Formula  Symmetry  Case  Functional  Remark  Initial-state Mg 2p binding-energy shift from the perfect crystal (mean over 2 atoms 2.1 Å from the defect's centre) [eV]  Initial-state Mg 2p binding-energy shift from the perfect crystal (mean over 2 atoms 2.5 Å from the defect's centre) [eV]  Initial-state Mg 2p binding-energy shift from the perfect crystal (one atom 2.9 Å from the defect's centre) [eV]  Initial-state Mg 2p binding-energy shift from the perfect crystal (one atom 3.0 Å from the defect's centre) [eV]  Initial-state Mg 2p binding-energy shift from the perfect crystal (mean over 2 atoms 4.2 Å from the defect's centre) [eV]  Initial-state Mg 2p binding-energy shift from the perfect crystal (one atom 4.7 Å from the defect's centre) [eV]
MgO  Fm$\bar{3}$m  boron–nitrogen defect pair (BMg–NO), charge state 0  r²SCAN  such values missed their lab check, which had only other elements; the frozen core may make Mg's shifts 10 to 20% too large  0.03  -0.24  0.21  0.33  0.43  -0.43